r²SCAN+rVV10 run on ZnEt2 adsorbed on bare monoclinic ZrO2(-111), intact molecule, surface coverage 0.75 nm^-2 finished: shortest adsorbate–surface C–Zr distance = 2.82 angstrom, shortest adsorbate–surface Zn–O distance = 2.09 angstrom, largest Zn-C bond length change upon adsorption = 0.098 angstrom, largest C-H bond length change upon adsorption = 0.011 angstrom